DFT results

| Formula | Space group | System | Functional | Remark | Unit-cell edge length a [Å] | c lattice constant [Å] | Doped-site bond distance d_avg, averaged over the 6 nearest neighbours [Å] | Relative change in volume per atom [%] |
|---|---|---|---|---|---|---|---|---|
| Bi2FeAlO6 | R-3 | Co substituting for Fe, 1 in 4 | r²SCAN | not the ground state | 5.524 | 13.14 | 2.029 | -0.299 |